Simulation summary

- titanium arsenide TiAs (space group P2₁3): PBEsol density of states within about 0.4 eV of the Fermi level 0.498 states/eV per atom
- calcium platinum palladium germanide Ca₂Pt₃PdGe₄ (space group C222), Sb substitutional on Ge (SbGe) (site 2 of 3), 1 of 12 replaced: PBEsol lattice constant a 6.077 Å, lattice constant b 6.061 Å, lattice constant c 10.21 Å, mean distance from the doped site to its 4 nearest neighbours 2.637 Å, change in volume per atom 1.787 %
- Sr-Pd-Au compound SrPd₂Au₄ (space group I4/mmm): HSE06 density of states within about 0.2 eV of the Fermi level 0.248 states/eV per atom
- Ir-Rh compound Ir₅Rh (space group Amm2), (1 1 0) slab, film 6.9 angstroms in thickness: PBEsol mean distance to the nearest neighbour 2.584 Å, distance between the film's outermost nuclei 5.474 Å, shortest distance between two atoms 2.569 Å